We ran optB88-vdW//rev-vdW-DF2 on Co(CH3NC(CH3)NCH2) adsorbed on Co(0001) (remark: the same calculation in rev-vdW-DF2 missed its lab check) and found that its E_f (vs. Co(s), CH4(g), NH3(g), H2(g)) is 4.27 eV. We ran r²SCAN on r²SCAN+rVV10 geometries on one Ar atom in porous organosilicate glass (SiCOH) with two methyl groups to three Si (modelled as Si27C18O45H54) (remark: not checked against measurements; the glass is a bond-switching model; in some cells the top is approximate, as no saddle converged) and found that its activation energy for permeation, from the gas phase to the top of the easiest path through the glass (median of 5 cells) is -0.02 eV and its median Ea for diffusion (highest transition state on the easiest route through the glass vs. the most stable site, n = 5 cells) is 0.03 eV. When the initial uptake of bis(cyclopentadienyl)ruthenium after the inhibitor ethanol (100 Pa; a full layer wherever it stays) on adsorbate-free TiN(100) paired with non-crystalline SiO2 bearing 4.1 OH per square nanometre (precursor at 10 Pa) is calculated with transition-state theory on r²SCAN+rVV10 (no better than guessing on published processes) (remark: this method missed its lab check on sticking probabilities; first steps on ideal surfaces, not a film's selectivity; one patch of a glass that a learned potential made; the slab has a lower form; this approach missed its lab check on selectivity; uptake on TiN(100) may be too low), the log10(rate on TiN(100) / rate on SiO2) at 150 °C is -15.0, the log10(rate on TiN(100) / rate on SiO2) at 250 °C is -12.9 and the log10(rate on TiN(100) / rate on SiO2) at 350 °C is -11.5. We ran r2SCAN on Ti-doped polar orthorhombic Hf0.5Zr0.5O2 (Pca2₁) with Ti on 6.25% of cation sites ((111) film at +2% biaxial strain, one quasi-random Hf15Zr15Ti2O64 cell, uniform polarization reversal with the polar and spacer layers swapping roles) (remark: the same calculation in r2SCAN+rVV10 missed its lab check; another path to the same state is lower; real films switch at far lower fields) and found that its intrinsic Ec from the steepest slope of the path (forward) is 7.3 MV/cm and its intrinsic coercive field for backward switching, from the steepest slope of the energy path is 7.4 MV/cm. We ran scalar-relativistic CCSD(T) on a pair of neutral B and Ni atoms in vacuum (lowest electronic state found, classical scattering by the repulsive part of the potential, by centre-of-mass energy) (remark: not checked against measurements) and found that its σMT(E = 100 eV) is 1.71 Å², its σMT(E = 300 eV) is 0.995 Å², its σMT(E = 1000 eV) is 0.445 Å² and its σMT(E = 3000 eV) is 0.180 Å². When the reaction SiCl3CH3* → SiCl2CH3* + Cl* on Ni/Si-terminated NiSi(111) is calculated with optB88-vdW//rev-vdW-DF2 (remark: not checked against measurements), the reaction energy for separately adsorbed reactants and products is -1.36 eV. We ran HSE06 ΔSCF on r²SCAN geometries on the Al_Si–S_O pair in alpha-quartz silica (P3221) (charge -1, atom: S with 1 Si at 2.03 Å and 1 Al at 2.21 Å, part of the defect) (remark: such values missed their lab check, which had only other elements) and found that its S 2p core-level binding energy shift relative to substitutional S on the O site in charge state 0 is -1.81 eV. We ran ωB97M-V//ωB97X-D3(BJ) on the gas-phase ion-pair formation e⁻ + MnMe(CO)3 → MnMe(CO)2⁻ + CO⁺ + e⁻ (remark: not checked against measurements; the double hybrid and the other functionals disagree; a ground state's spin is unsure; spin-contaminated) and found that its thermodynamic threshold (T = 0 K) is 13.59 eV. When V_Ge in hexagonal germania (charge -1, spin 1/2, about C1 symmetry, nucleus: O with 1 Ge at 1.77 Å, with the most spin) is calculated with HSE06 (remark: this charge is never the stable one), the atomic p spin population ρp (PAW sphere) is 0.749 electrons. We ran PBEsol on La-doped wurtzite Al0.67Sc0.33N with La on 4.17% of cation sites (stress-free, one quasi-random Al30Sc16La2N48 cell, single domain) (remark: the same calculation in r2SCAN+rVV10 missed its lab check) and found that its piezoelectric charge coefficient (d33) is 28.6 pm/V, its piezoelectric charge coefficient (d31) is -10.4 pm/V, its piezoelectric charge coefficient (d15) is -3.9 pm/V and its d33,f of a substrate-clamped film along the c axis is 14.33 pm/V. When the V_Ga–H_i pair in gallium phosphide (GaP) (charge 0, C3v symmetry, atom: the defect's H, with 1 P as neighbours) is calculated with r2SCAN (remark: a nearby empty level may soften the modes too much), the Einstein frequency along the stiffest axis (all other atoms fixed) is 2354 cm⁻¹, the ν̃_E (intermediate-stiffness axis, all other atoms fixed) is 609 cm⁻¹ and the lowest vibrational wavenumber from the single-atom partial Hessian (all other atoms frozen) is 606 cm⁻¹. When Cu_Sn in rutile tin dioxide (in its lowest form at each charge) is calculated with HSE06 (remark: the supercell may bias an open shell's anisotropy; not checked against measurements), the formation enthalpy change ΔHf of the defect (q = -1, EF = E_VBM) at -1.5% hydrostatic volumetric strain is -90 meV, the formation enthalpy change ΔHf of the defect (q = -1, EF = E_VBM) at +1.5% hydrostatic volumetric strain is 80 meV, the E_form(ε_biax = -2%) − E_form(ε_biax = 0), (001) plane, q = -1, EF = EV is -118 meV, the E_form(ε_biax = +2%) − E_form(ε_biax = 0), (001) plane, q = -1, EF = EV is 78 meV, the strain-induced shift in formation energy for charge state q = -1 with EF at the valence band maximum, uniaxial stress along [100], ε = -1% is -8 meV and the strain-induced shift in formation energy for charge state q = -1 with EF at the valence band maximum, uniaxial stress along [100], ε = +1% is 12 meV.